Calculated properties

With transition-state theory on rev-vdW-DF2//r2SCAN+rVV10, we obtain for the reaction RuCpEt(CO)2 → Ru(C5H5)(CO)2* + Et* (RuCpEt(CO)2 = dicarbonyl(cyclopentadienyl)(ethyl)ruthenium) on bare (100) face of TiN (1.16 nm² cell, gas at 10 Pa) (remark: this method missed its lab check on sticking probabilities; a structure isn't fully relaxed) a log10(r_net / s⁻¹) per site at 150 °C, competing reactions neglected of 0.1, a log10(r_net / s⁻¹) per site at 250 °C, competing reactions neglected of 0.1, a log10(r_net / s⁻¹) per site at 350 °C, competing reactions neglected of -0.3 and a log10(r_net / s⁻¹) per site at 450 °C, competing reactions neglected of -2.1.

With transition-state theory on optB88-vdW//r2SCAN+rVV10, we obtain for the reaction Hf(NMe2)4 → Hf(NMe2)3* + NMe2* (Hf(NMe2)4 = tetrakis(dimethylamido)hafnium) at a full inhibitor layer of (3-aminopropyl)triethoxysilane (bound by APTES → SiC7H18NO2* + C2H5O*; 1.3 per nm²) on bare W(110) (1.48 nm² cell, gas at 10 Pa) (remark: not checked against measurements; a product has no bond to the surface, and might desorb; an unconfirmed saddle; its electronic state is in doubt; the product can fall back, so it assumes a further step that takes 1 s; the reference layer relaxed to a lower form; with estimated vibrations) a log10(r_net / s⁻¹) per site at 150 °C, competing reactions neglected of -31.2, a log10(r_net / s⁻¹) per site at 250 °C, competing reactions neglected of -26.6 and a log10(r_net / s⁻¹) per site at 350 °C, competing reactions neglected of -24.5.

With transition-state theory on HSE06-D3(BJ)//r2SCAN+rVV10, we obtain for the reaction MoO2Cl2 → MoO2Cl* + Cl* at a full inhibitor layer of butanethiol (bound by BuSH + OH* → C4H9S* + H2O; 3.8 per nm²) on hydroxylated monoclinic HfO2(-111), with 2.3 terminal OH and 2.3 bridging OH per nm² (1.31 nm² cell, gas at 10 Pa) (remark: not checked against measurements; from a constrained structure, not a true saddle; in the adsorbed product the ligand only bridges to the surface; the product can fall back, so it assumes a further step that takes 1 s; the top may be a constrained point on the way into the layer; the top of the way in, as none of the reaction's own was located; with estimated vibrations) a log10(r_net / s⁻¹) per site at 250 °C, competing reactions neglected of -0.7, a log10(r_net / s⁻¹) per site at 400 °C, competing reactions neglected of -3.4 and a log10(r_net / s⁻¹) per site at 550 °C, competing reactions neglected of -5.1.

Calculations on the reaction MoOCl(μ-O)* + H2 → MoHO(μ-O)* + HCl on Si(100)-(2×1), with one H on each dimer atom, carrying the product of Si-H* + MoO2Cl2 → Si-MoO2Cl* + HCl (with one of its O inserted into a bond of the surface) (1.18 nm² cell, gas at 10 Pa) with transition-state theory on r2SCAN+rVV10 (remark: not checked against measurements; a barrierless path may exist; a lower path may exist; a spin crossing wasn't calculated; a structure isn't fully relaxed; the precursor's own reaction is doubtful) yield a log10(r_net / s⁻¹) per site at 150 °C, competing reactions neglected of -12.2, a log10(r_net / s⁻¹) per site at 250 °C, competing reactions neglected of -9.1, a log10(r_net / s⁻¹) per site at 350 °C, competing reactions neglected of -7.0 and a log10(r_net / s⁻¹) per site at 450 °C, competing reactions neglected of -5.6.

Calculations on the reaction O-H* + HfCp(NMe2)3 → O-Hf(C5H5)(NMe2)2* + HNMe2 (HfCp(NMe2)3 = (cyclopentadienyl)tris(dimethylamido)hafnium) on (0001) face of 4H-SiC with a single OH on every outermost silicon (0.98 nm² cell, gas at 10 Pa) with transition-state theory on ωB97M-V//r2SCAN+rVV10 (remark: r2SCAN+rVV10 missed its lab check on sticking probabilities; a higher saddle may lie on the way; on the hexagonally stacked one of this polytype's two terraces) yield a log10(r_net / s⁻¹) per site at 150 °C, competing reactions neglected of 3.1, a log10(r_net / s⁻¹) per site at 250 °C, competing reactions neglected of 1.8, a log10(r_net / s⁻¹) per site at 350 °C, competing reactions neglected of 0.9 and a log10(r_net / s⁻¹) per site at 450 °C, competing reactions neglected of 0.3.

With transition-state theory on ωB97M-V//r2SCAN+rVV10, we obtain for the reaction Ru(tmm)(CO)3 → Ru(tmm)(CO)2* + CO (Ru(tmm)(CO)3 = tricarbonyl(trimethylenemethane)ruthenium) at a full inhibitor layer of aniline (bound by aniline + OH* → C6H6N* + H2O; 3.3 per nm²) on hydroxylated hexagonal La2O3(0001), with 10.0 OH per nm² (1.20 nm² cell, gas at 10 Pa) (remark: not checked against measurements; from a constrained structure, not a true saddle; the final products' energy is unknown; the slab has a lower form; the surface has many forms, and lower ones may exist; with estimated vibrations) a log10(r_net / s⁻¹) per site at 150 °C, competing reactions neglected of -38.0, a log10(r_net / s⁻¹) per site at 250 °C, competing reactions neglected of -31.0 and a log10(r_net / s⁻¹) per site at 350 °C, competing reactions neglected of -26.2.

Calculations on the reaction O-H* + Cu(dmap)2 → O-Cu(dmap)* + Hdmap (Cu(dmap)2 = bis(1-dimethylamino-2-propoxo)copper) on amorphous SiO2 with 4.1 OH per nm² (1.45 nm² cell, gas at 10 Pa) with transition-state theory on r2SCAN+rVV10 (remark: this method missed its lab check on sticking probabilities; no saddle was found; one patch of a glass that a learned potential made; the slab has a lower form) yield a log10(r_net / s⁻¹) per site at 150 °C, competing reactions neglected of 2.5, a log10(r_net / s⁻¹) per site at 250 °C, competing reactions neglected of 4.1, a log10(r_net / s⁻¹) per site at 350 °C, competing reactions neglected of 4.1 and a log10(r_net / s⁻¹) per site at 450 °C, competing reactions neglected of 4.1.

With transition-state theory on optB88-vdW//r2SCAN+rVV10, we obtain for the reaction HfCp(NMe2)3 → Hf(C5H5)(NMe2)2* + NMe2* (HfCp(NMe2)3 = (cyclopentadienyl)tris(dimethylamido)hafnium) at a full inhibitor layer of butanoic acid (bound by nPrCOOH → C4H7O2* + ½ H2; 6.1 per nm²) on Cu(111) (clean surface) (1.48 nm² cell, gas at 10 Pa) (remark: not checked against measurements; a structure isn't fully relaxed; a surface atom is drawn up, over an unknown barrier; from a constrained structure, not a true saddle; its electronic state is in doubt; the final products' energy is unknown; with estimated vibrations) a log10(r_net / s⁻¹) per site at 150 °C, competing reactions neglected of -37.9, a log10(r_net / s⁻¹) per site at 250 °C, competing reactions neglected of -31.7 and a log10(r_net / s⁻¹) per site at 350 °C, competing reactions neglected of -27.5.

Calculations on the reaction CoCp2 → C10H9Co* + H* (by C-H scission; CoCp2 = bis(cyclopentadienyl)cobalt) at a full inhibitor layer of bis(dimethylamino)dimethylsilane (bound by SiMe2(NMe2)2 → SiC6H17N2* + ½ H2; 1.9 per nm²) on Ru(0001) (clean surface) (1.57 nm² cell, gas at 10 Pa) with transition-state theory on r2SCAN+rVV10 (remark: not checked against measurements; assumes that the H is carried off; the inhibitors move aside, over an unknown barrier; with estimated vibrations) yield a log10(r_net / s⁻¹) per site at 150 °C, competing reactions neglected of -2.8, a log10(r_net / s⁻¹) per site at 250 °C, competing reactions neglected of -2.4 and a log10(r_net / s⁻¹) per site at 350 °C, competing reactions neglected of -2.1.

With transition-state theory on rev-vdW-DF2//r2SCAN+rVV10, we obtain for the reaction Ru(acac)2(CO)2 → Ru(acac)(CO)2* + acac* (Ru(acac)2(CO)2 = bis(acetylacetonato)dicarbonylruthenium) on Co(0001) (clean surface) (1.47 nm² cell, gas at 10 Pa) (remark: this method missed its lab check on sticking probabilities; a higher saddle may lie on the way; crowded by its periodic images; the adsorbed molecule has a nearly broken bond) a log10(r_net / s⁻¹) per site at 150 °C, competing reactions neglected of 3.8, a log10(r_net / s⁻¹) per site at 250 °C, competing reactions neglected of 4.1, a log10(r_net / s⁻¹) per site at 350 °C, competing reactions neglected of 3.6 and a log10(r_net / s⁻¹) per site at 450 °C, competing reactions neglected of 1.0.

Calculations on the reaction [C5H4N]* + MoO2Cl2 → Cl* + [C5H4N]MoO2Cl* at a full inhibitor layer of pyridine (bound by pyridine → C5H4N* + ½ H2; 4.6 per nm²) on Mo(110) (clean surface) (1.54 nm² cell, gas at 10 Pa) with transition-state theory on optB88-vdW//r2SCAN+rVV10 (remark: not checked against measurements; from a constrained structure, not a true saddle; the adsorbed precursor is ionized, so this holds only at about one per cell; the product can fall back, so it assumes a further step that takes 1 s; with estimated vibrations) yield a log10(r_net / s⁻¹) per site at 250 °C, competing reactions neglected of -13.1, a log10(r_net / s⁻¹) per site at 400 °C, competing reactions neglected of -13.4 and a log10(r_net / s⁻¹) per site at 550 °C, competing reactions neglected of -13.5.

With transition-state theory on rev-vdW-DF2//r2SCAN+rVV10, we obtain for the reaction O-H* + Ru(C6H6)(chd) → O-Ru(C6H6)(chd·H)* (Ru(C6H6)(chd) = (benzene)(1,3-cyclohexadiene)ruthenium) on hydroxylated ZrO2(-111) in the monoclinic phase, with 4.5 bridging OH/nm² (1.33 nm² cell, gas at 10 Pa) (remark: this method missed its lab check on sticking probabilities; a lower path may exist; the product can fall back, so it assumes a further step that takes 1 s; the saddle may be that of another motion; with estimated vibrations) a log10(r_net / s⁻¹) per site at 150 °C, competing reactions neglected of -17.9, a log10(r_net / s⁻¹) per site at 250 °C, competing reactions neglected of -17.4, a log10(r_net / s⁻¹) per site at 350 °C, competing reactions neglected of -17.0 and a log10(r_net / s⁻¹) per site at 450 °C, competing reactions neglected of -16.8.

With transition-state theory on optB88-vdW//r2SCAN+rVV10, we obtain for the reaction [C6H6N]* + HfCl4 → Cl* + [C6H6N]HfCl3 at a full inhibitor layer of aniline (bound by aniline → C6H6N* + H*; 2.7 per nm²), less one molecule per cell, on bare amorphous Al2O3 surface (1.11 nm² cell, gas at 10 Pa) (remark: not checked against measurements; from a constrained structure, not a true saddle; one patch of a glass that a learned potential made; the products lie above the transition state; with estimated vibrations) a log10(r_net / s⁻¹) per site at 150 °C, competing reactions neglected of -7.3, a log10(r_net / s⁻¹) per site at 250 °C, competing reactions neglected of -3.2 and a log10(r_net / s⁻¹) per site at 350 °C, competing reactions neglected of -0.7.

Calculations on the reaction MoO2(acac)2 → MoO2(acac)* + acac* (MoO2(acac)2 = bis(acetylacetonato)dioxomolybdenum) on amorphous WO3 with 4.1 × 10¹⁴ OH/cm² (model of W native oxide) (1.46 nm² cell, gas at 10 Pa) with transition-state theory on ωB97M-V//r2SCAN+rVV10 (remark: r2SCAN+rVV10 missed its lab check on sticking probabilities; a higher saddle may lie on the way; an approximate top, which may be no true saddle; one patch of a glass that a learned potential made; the product can fall back, so it assumes a further step that takes 1 s; with estimated vibrations) yield a log10(r_net / s⁻¹) per site at 150 °C, competing reactions neglected of 2.0, a log10(r_net / s⁻¹) per site at 250 °C, competing reactions neglected of -0.4, a log10(r_net / s⁻¹) per site at 350 °C, competing reactions neglected of -3.1 and a log10(r_net / s⁻¹) per site at 450 °C, competing reactions neglected of -5.1.

With transition-state theory on r2SCAN+rVV10, we obtain for the reaction MoF6 → MoF4* + F* + F* (in which further bonds part too) on Ta(110) (clean surface) (1.23 nm² cell, gas at 10 Pa) (remark: this method missed its lab check on sticking probabilities; a higher saddle may lie on the way; a lower path may exist; from a constrained structure, not a true saddle; its electronic state is in doubt; other bonds change too; the adsorbed molecule has a nearly broken bond; the path was followed in a higher electronic state; with estimated vibrations) a log10(r_net / s⁻¹) per site at 150 °C, competing reactions neglected of 4.2, a log10(r_net / s⁻¹) per site at 250 °C, competing reactions neglected of 4.2, a log10(r_net / s⁻¹) per site at 350 °C, competing reactions neglected of 4.2 and a log10(r_net / s⁻¹) per site at 450 °C, competing reactions neglected of 4.1.

Calculations on the reaction [C8H17O3P]H* + MoO2Cl2 → [C8H17O3P]MoO2Cl* + HCl at a full inhibitor layer of octylphosphonic acid (bound by OctPO3H2 + NH2* → PC8H18O3* + NH3; 4.3 per nm²), less one molecule per cell, on amorphous Si3N4 with 4.3 NH2 and 4.3 NH per nm² (1.16 nm² cell, gas at 10 Pa) with transition-state theory on rev-vdW-DF2//r2SCAN+rVV10 (remark: not checked against measurements; a chelated product may be lower; an unconfirmed saddle; its edge-sharing tetrahedra may be unusually reactive; one patch of a glass that a learned potential made; the reference layer relaxed to a lower form; the separated products may be too high; the slab has a lower form; with estimated vibrations) yield a log10(r_net / s⁻¹) per site at 250 °C, competing reactions neglected of -3.0, a log10(r_net / s⁻¹) per site at 400 °C, competing reactions neglected of -2.5 and a log10(r_net / s⁻¹) per site at 550 °C, competing reactions neglected of -2.2.

Calculations on the reaction Ru(EtCp)2 → Ru(EtCp)* + EtCp* (Ru(EtCp)2 = bis(ethylcyclopentadienyl)ruthenium) on hydroxylated wurtzite ZnO(0001) (5.6 bridging OH/nm²) (1.08 nm² cell, gas at 10 Pa) with transition-state theory on HSE06-D3(BJ)//r2SCAN+rVV10 (remark: r2SCAN+rVV10 missed its lab check on sticking probabilities; crowded by its periodic images; the polar slab has an unscreened field; the product can fall back, so it assumes a further step that takes 1 s; the saddle covers only part of the step) yield a log10(r_net / s⁻¹) per site at 150 °C, competing reactions neglected of -7.5, a log10(r_net / s⁻¹) per site at 250 °C, competing reactions neglected of -6.5, a log10(r_net / s⁻¹) per site at 350 °C, competing reactions neglected of -7.4 and a log10(r_net / s⁻¹) per site at 450 °C, competing reactions neglected of -8.3.

Calculations on the reaction O-[C4H12NSi]* + MoO2Cl2 → O-MoOCl2(O[C4H12NSi])* at a full inhibitor layer of bis(dimethylamino)dimethylsilane (bound by SiMe2(NMe2)2 + H* → SiC4H12N* + C2H7N; 2.0 per nm²) on OH-terminated a-MoO3 (4.1 OH/nm²) as a model for molybdenum native oxide (1.46 nm² cell, gas at 10 Pa) with transition-state theory on HSE06-D3(BJ)//r2SCAN+rVV10 (remark: not checked against measurements; one patch of a glass that a learned potential made; the product can fall back, so it assumes a further step that takes 1 s; with estimated vibrations) yield a log10(r_net / s⁻¹) per site at 250 °C, competing reactions neglected of -12.1, a log10(r_net / s⁻¹) per site at 400 °C, competing reactions neglected of -10.8 and a log10(r_net / s⁻¹) per site at 550 °C, competing reactions neglected of -11.4.

Calculations on the reaction MoO2Cl2 → MoO2Cl* + Cl* at a full inhibitor layer of acetic acid (bound by AcOH → C2H3O2* + ½ H2; 7.2 per nm²), less one molecule per cell, on Pt(111) (clean surface) (1.67 nm² cell, gas at 10 Pa) with transition-state theory on optB88-vdW//r2SCAN+rVV10 (remark: not checked against measurements; an inhibitor lifts off the surface, over an unknown barrier; from a constrained structure, not a true saddle; includes a rearrangement of the surface; the inhibitors move aside, over an unknown barrier; the product can fall back, so it assumes a further step that takes 1 s; the top may be a constrained point on the way into the layer; with estimated vibrations) yield a log10(r_net / s⁻¹) per site at 250 °C, competing reactions neglected of -6.6, a log10(r_net / s⁻¹) per site at 400 °C, competing reactions neglected of -8.0 and a log10(r_net / s⁻¹) per site at 550 °C, competing reactions neglected of -8.9.

With transition-state theory on optB88-vdW//r2SCAN+rVV10, we obtain for the reaction O-[C4H12NSi]* + Hf(NMe2)4 → O-Hf(NMe2)3* + [C4H12NSi]NMe2 (Hf(NMe2)4 = tetrakis(dimethylamido)hafnium) at a full inhibitor layer of bis(dimethylamino)dimethylsilane (bound by SiMe2(NMe2)2 + H* → SiC4H12N* + C2H7N; 1.9 per nm²) on model Ru native oxide: disordered RuO2 overlayer on Ru(0001), 3.8 OH per nm² (1.57 nm² cell, gas at 10 Pa) (remark: not checked against measurements; from a constrained structure, not a true saddle; its electronic state is in doubt; one patch of a glass that a learned potential made; with estimated vibrations) a log10(r_net / s⁻¹) per site at 150 °C, competing reactions neglected of -8.8, a log10(r_net / s⁻¹) per site at 250 °C, competing reactions neglected of -8.1 and a log10(r_net / s⁻¹) per site at 350 °C, competing reactions neglected of -7.6.

With transition-state theory on optB88-vdW//r2SCAN+rVV10, we obtain for the reaction Ru(CO)3(chd·H)* + H2 → Ru(CO)2(chd·H)(H2)* + CO on amorphous TiO2 with 4.1 OH per nm², carrying the product of O-H* + Ru(chd)(CO)3 → O-Ru(CO)3(chd·H)* (1.46 nm² cell, gas at 10 Pa) (remark: not checked against measurements; a lower path may exist; one patch of a glass that a learned potential made; the ligand could probably leave far faster unaided; with estimated vibrations) a log10(r_net / s⁻¹) per site at 150 °C, competing reactions neglected of -12.9, a log10(r_net / s⁻¹) per site at 250 °C, competing reactions neglected of -9.8, a log10(r_net / s⁻¹) per site at 350 °C, competing reactions neglected of -7.7 and a log10(r_net / s⁻¹) per site at 450 °C, competing reactions neglected of -6.2.

With transition-state theory on rev-vdW-DF2//r2SCAN+rVV10, we obtain for the reaction Ru(C5H5)* + H2 → RuH* + CpH on AlN(0001), with NH2 on three in four of the top Al atoms and NH3 on the rest, carrying the product of N-H* + RuCp2 → N-Ru(C5H5)* + CpH (1.00 nm² cell, gas at 10 Pa) (remark: not checked against measurements; a structure isn't fully relaxed; an approximate top, which may be no true saddle; the polar slab has an unscreened field; the product can fall back, so it assumes a further step that takes 1 s; the reference surface relaxed to a lower form; the saddle covers only part of the step) a log10(r_net / s⁻¹) per site at 150 °C, competing reactions neglected of -24.6, a log10(r_net / s⁻¹) per site at 250 °C, competing reactions neglected of -22.0, a log10(r_net / s⁻¹) per site at 350 °C, competing reactions neglected of -19.7 and a log10(r_net / s⁻¹) per site at 450 °C, competing reactions neglected of -16.2.